[LDA] Ti6GaSi in P-6m2: formation enthalpy = -0.46 eV atom⁻¹
[BEEF-vdW] trigonal Au5Ag4Bi in No. 156: formation enthalpy = 0.11 eV atom⁻¹
[HSE06] BaSr2Bi2O6 in I4/mmm: formation enthalpy = -1.94 eV atom⁻¹
[WC] orthorhombic NaSbO3 (sodium antimonate) in No. 63 (remark: doubtful: it includes the strain energy of another functional's geometry): formation enthalpy = -1.60 eV atom⁻¹
[HSE06+D3(BJ)] monoclinic Mg4Te2I3Br in No. 8: formation enthalpy = -1.36 eV atom⁻¹
[SevenNet-l3i5 (machine-learned potential)] orthorhombic TiMo5 in No. 65: formation enthalpy = -0.12 eV atom⁻¹
[HSE06] monoclinic Cu3Ag6In2 in No. 12: formation enthalpy = 0.00 eV atom⁻¹
[HSE06] trigonal InAl5As3P3 in No. 156: formation enthalpy = -0.60 eV atom⁻¹